ordered Al₀.₂₅Ga₀.₇₅Te₀.₁₂₅S₀.₆₂₅Se₀.₂₅ (Cm, #8) by DFT-LDA (remark: doubtful: it includes the strain energy of another functional's geometry) => ΔE_f -0.71 eV atom⁻¹
intermetallic RhCu₅ (C2/m, #12) by GGA-PBEsol => ΔE_f 0.03 eV atom⁻¹
C14 HfFe2 (P63/mmc) by GGA-PBEsol => ΔE_f -0.36 eV atom⁻¹
ordered In₀.₅Ga₀.₅Se (Pmm2, #25), ultrathin sheet, 1 layer by MACE-MPA-0+D3(BJ) (machine-learned potential) => ΔE_f -0.48 eV atom⁻¹
Al2GaS3 (C2/m) by rev-vdW-DF2 => ΔE_f -0.90 eV atom⁻¹
stannic oxide (SnO₂) (P6₃22, #182) by r2SCAN-L => ΔE_f -1.34 eV atom⁻¹; vs expt.: SnO2 (rutile, P42/mnm): formation enthalpy -138.8 kcal/mol
Al₅N₂AsSb₂ (Imm2, #44) by optB88-vdW (remark: doubtful: it includes the strain energy of another functional's geometry) => ΔE_f -0.56 eV atom⁻¹
intermetallic LaRhGa (P-62m, #189) by GGA-PBEsol => ΔE_f -0.79 eV atom⁻¹